Simulation summary

formula; space group; method; result
TbIr2P(011); P21/c; r2SCAN; surface energy 1.61 J/m²
Ca7MnTaW7O32; P1; r2SCAN+U+rVV10; bulk modulus 86 GPa